Calculated properties

DFT-PBEsol gives orthorhombic ZrN (Immm) a unit-cell parameter a of 3.220 Å, a lattice parameter b of 3.221 Å, a c-axis lattice parameter of 4.553 Å, a ρ of 7.400 g cm⁻³, a mean NN distance of 2.277 Å and a mean Zr–neighbor distance (6 nearest neighbors) of 2.277 Å. When ZrN (Fm-3m) is measured, the density is 7.32 g/cm³ (theoretical density).
DFT-r2SCAN gives a Ge substitutional on Ga in trigonal Al2GaSrAs (P3m1) (1 in 6) a unit-cell parameter a of 4.250 Å, a c-axis lattice parameter of 7.457 Å, an average distance from the dopant site to its 4 nearest neighbors of 2.537 Å and a lattice volume change on a per-atom basis of -0.349 %.